DFT results

## MoI4 adsorbed on Mo(110) precovered with 5.3 I per nm², 1.12 nm² cell
optB88-vdW//rev-vdW-DF2 results
remark: the same calculation in rev-vdW-DF2 missed its lab check on clean surfaces; an adsorbed state may be short-lived
E_ads (negative if bound): -0.74 eV

## RuH2(PF3)4 adsorbed on Ru(0001) already carrying 7.5 O adatoms per square nanometre, 1.59 nm² of surface per periodic cell
rev-vdW-DF2 results
remark: this method missed its lab check on clean surfaces; an adsorbed state may be short-lived; it may split as it lands
E_ads (negative if bound): -1.06 eV

## N2O on the aminated (001) surface of monoclinic HfO2, carrying 3.8 bridging NH2 and 3.8 bridging OH groups per nm², adsorbed as the whole molecule, 0.95 per square nanometre
ωB97M-V//r²SCAN+rVV10 results
remark: not checked against measurements; the surface is metastable, as it has a lower form
adsorption energy E_ads (negative = exothermic): -0.42 eV

## N2H4 on NH-precovered Ir(211) (9.1 NH/nm²), 1.09 nm² of surface per periodic cell
RPBE//rev-vdW-DF2 results
remark: the same calculation in rev-vdW-DF2 missed its lab check on clean surfaces
E_ads (negative if bound): -0.19 eV
ΔΔE_ads vs. clean surface (positive = weaker binding): 1.04 eV

## Co(acac)3 adsorbed on Si-terminated CoSi2(111) precovered with 4.0 CH3 per nm², 1.49 nm² cell, acac: acetylacetonate
rev-vdW-DF2 results
remark: this method missed its lab check on clean surfaces
E_ads (negative if bound): -0.75 eV

## SiH2Cl2_ad on the Si termination of tetragonal WSi2(112) already bearing Cl adatoms at an areal density of 8.0 nm⁻², 1.24 nm² of surface per periodic cell
optB88-vdW//rev-vdW-DF2 results
remark: the same calculation in rev-vdW-DF2 missed its lab check on clean surfaces; the surface itself rearranges; the layer rearranges into a lower form than its reference; the layer has a lower arrangement that the search missed; may include a further rebuilding of the surface
E_ads (negative if bound): -0.45 eV
ΔΔE_ads vs. clean surface (positive = weaker binding): 0.00 eV

## NO/Si(110):H, with each top-layer Si bonded to a single H, adsorbed as the whole molecule, 0.80 per square nanometre
RPBE-D3//r²SCAN+rVV10 results
remark: not checked against measurements; at best metastable, as a reacted form is lower in r2SCAN+rVV10
adsorption energy E_ads (negative = exothermic): -0.11 eV

## NO on MeCp-covered Rh(111) (MeCp coverage 1.9 nm⁻²), 1.57 nm² of surface per periodic cell
rev-vdW-DF2 results
remark: this method missed its lab check on clean surfaces
E_ads (negative if bound): -2.78 eV

## RuO4 adsorbed on GaN(0001), with OH on three in four of the top Ga atoms and H2O on the rest, coverage 0.95 per nm², intact
rev-vdW-DF2//r²SCAN+rVV10 results
remark: not checked against measurements; the slab has an unscreened polarization field; the surface is metastable, as it has a lower form
adsorption energy E_ads (negative = exothermic): -0.31 eV

## C2H4/β-Ga2O3(010) (clean surface), adsorbed as the whole molecule, 0.73 per square nanometre
r²SCAN+rVV10 results
remark: the surface is metastable, as it has a lower form; a bond of the surface opens
adsorption energy E_ads (negative = exothermic): -1.93 eV

## Ru(EtCp)2 adsorbed on hydroxylated hexagonal La2O3(0001), with 10.0 OH per nm², adsorbed as the whole molecule, 0.83 per square nanometre
RPBE-D3//r²SCAN+rVV10 results
remark: not checked against measurements; one of several forms of this termination; the surface is metastable, as it has a lower form
adsorption energy E_ads (negative = exothermic): -1.04 eV

## CH4 on the α-quartz SiO2(10-10) surface with a vicinal silanol density of 7.6 per nm², adsorbed as the whole molecule, 0.76 per square nanometre
r²SCAN+rVV10 results
remark: this method missed its lab check
adsorption energy E_ads (negative = exothermic): -0.14 eV

## AlMe2(OiPr) adsorbed on bare β-Si3N4(0001), coverage 0.67 per nm², intact
ωB97M-V//r²SCAN+rVV10 results
remark: not checked against measurements; counts from the monomer, though the vapour can be largely dimers; the surface is metastable, as it has a lower form; at best metastable, as a reacted form is lower in r2SCAN+rVV10
adsorption energy E_ads (negative = exothermic): -5.51 eV

## atomic N adsorbed on fluorinated monoclinic ZrO2(001), with 7.5 bridging F per nm², surface coverage 0.93 /nm²
ωB97M-V//r²SCAN+rVV10 results
remark: not checked against measurements; a bond of the surface opens
adsorption energy E_ads (negative = exothermic): -1.45 eV
adsorption energy per half N2 molecule consumed, free N2 as reference: 3.56 eV

## Zr(NEtMe)4 adsorbed on Ge(100)-(2×1), with one H on each dimer atom, adsorbed as the whole molecule, 0.39 per square nanometre
RPBE-D3//r²SCAN+rVV10 results
remark: not checked against measurements
adsorption energy E_ads (negative = exothermic): -0.68 eV

## TaCl5 adsorbed on bare Al(111), coverage 0.91 per nm², intact
r²SCAN+rVV10 results
remark: this method missed its lab check
adsorption energy E_ads (negative = exothermic): -1.30 eV

## C2H4 adsorbed at the bare (110) facet of GaAs, adsorbed as the whole molecule, 0.74 per square nanometre
RPBE-D3//r²SCAN+rVV10 results
remark: the same calculation in r2SCAN+rVV10 missed its lab check
adsorption energy E_ads (negative = exothermic): -0.36 eV

## Hdmap adsorbed on Al-terminated Ni2Al3(10-11), Hdmap: 1-dimethylamino-2-propanol
r²SCAN+rVV10//rev-vdW-DF2 results
remark: the same calculation in rev-vdW-DF2 missed its lab check
E_ads (negative if bound): -1.48 eV
reaction energy of formation from gaseous CH4, H2O, NH3 and H2: 3.60 eV

## Ti(NMe2)4 adsorbed on bare bixbyite In2O3(111), coverage 0.56 per nm², intact
ωB97M-V//r²SCAN+rVV10 results
remark: not checked against measurements
adsorption energy E_ads (negative = exothermic): -2.86 eV

## RhCl3 adsorbed on the H-precovered (11.9 nm⁻²), Al/Rh-terminated RhAl(110) surface, 1.01 nm² of surface per periodic cell
optB88-vdW//rev-vdW-DF2 results
remark: the same calculation in rev-vdW-DF2 missed its lab check on clean surfaces; it may split as it lands
E_ads (negative if bound): -4.61 eV

## CO adsorbed on Al/Ni-terminated NiAl(110) precovered with 12.8 Al per nm², 0.94 nm² cell
r²SCAN+rVV10//rev-vdW-DF2 results
remark: the same calculation in rev-vdW-DF2 missed its lab check on clean surfaces; the surface itself rearranges
E_ads (negative if bound): -0.75 eV
ΔΔE_ads vs. clean surface (positive = weaker binding): 0.72 eV

## NH2 adsorbed on fluorinated bixbyite Y2O3(111) with 9.3 F per nm², adsorbed as the whole molecule, 0.52 per square nanometre
rev-vdW-DF2//r²SCAN+rVV10 results
remark: not checked against measurements; one of several forms of this termination
adsorption energy E_ads (negative = exothermic): -0.81 eV

## Hacac adsorbed on Al/Cu-terminated η2-CuAl(001) (axes b < c < a), Hacac: acetylacetone (enol)
RPBE//rev-vdW-DF2 results
remark: the same calculation in rev-vdW-DF2 missed its lab check
E_ads (negative if bound): -1.05 eV
energy of formation from CH4(g), H2O(g) and H2(g): 5.07 eV

## TiBr4* on Al3Ti(110) (Al-terminated) with 7.1 Br per nm² pre-adsorbed, 1.4 nm² of surface per periodic cell
rev-vdW-DF2 results
remark: this method missed its lab check on clean surfaces; the surface itself rearranges; the layer has a lower arrangement that the search missed; may include a further rebuilding of the surface
E_ads (negative if bound): -0.44 eV

## N-(trimethylsilyl)dimethylamine on clean Ni(100), adsorbed as the whole molecule, 1.04 per square nanometre
vdW-DF2 results
remark: the same calculation in r2SCAN+rVV10 missed its lab check
adsorption energy E_ads (negative = exothermic): -0.74 eV

## SiMe4 adsorbed on fluorinated rutile TiO2(110), with 5.2 terminal F and 5.2 bridging F per nm², adsorbed as the whole molecule, 0.87 per square nanometre
RPBE-D3//r²SCAN+rVV10 results
remark: not checked against measurements; depends on the slab's thickness; the surface is metastable, as it has a lower form
adsorption energy E_ads (negative = exothermic): -0.38 eV

## Al(CH3CH(CH2)CH3)2(MeCp) adsorbed on Al-terminated D023-ZrAl3(110)
rev-vdW-DF2 results
remark: this method missed its lab check
E_ads (negative if bound): -1.35 eV
ΔEf (vs. Al(s), CH4(g), H2(g)): 10.07 eV